| formula | space group | case | functional | optimized spacing between layers 1 and 2, counted from the top surface [Å] | optimized spacing between layers 2 and 3, counted from the top surface [Å] | optimized spacing between layers 3 and 4, counted from the top surface [Å] |
|---|---|---|---|---|---|---|
| Cu | Fm$\bar{3}$m, #225 | isolated 4.95 nm thick (111) slab, number of atomic layers N = 24 | r2SCAN | 2.046 | 2.059 | 2.059 |